First-principles data

1. VNbN2 (No. 156), +0.5% isotropic strain within the (0001) plane: GGA-PBE volume 9.9 Å³/atom
2. GaIn2P3 (I-4m2): GGA-PBE volume 24.5 Å³/atom